Calculated properties

Q: What does DFT-r2SCAN give for substitutional Si on the Ga site (Si_Ga) in Ba2Pt3Ga (Pmm2) (substituted fraction x = 1/4)?
A: The substitutional energy is -0.27 eV.